Task: estimate the DFT (r2SCAN) result for the titanium tungsten nitride Ti3WN4 (Pm-3m).
Answer: elastic tensor component C11 642 GPa, elastic tensor component C12 162 GPa and elastic tensor component C44 137 GPa

Q: What does r²SCAN+rVV10 give for the cesium protactinium bromide CsPaBr4 (C2/m)?
A: The Pa atomic magnetic moment μ(Pa) is 1.58 Bohr magnetons.